Simulation summary

crystal  symmetry  case  functional  remark  E_f [eV]
Hf₃ZrN₄ (hafnium zirconium nitride)  P6̄m2  neutral hafnium vacancy defect (VHf) (site 2 of 2), pure-element reservoirs, 32-atom supercell  LDA  doubtful: it includes the strain energy of another functional's geometry  4.7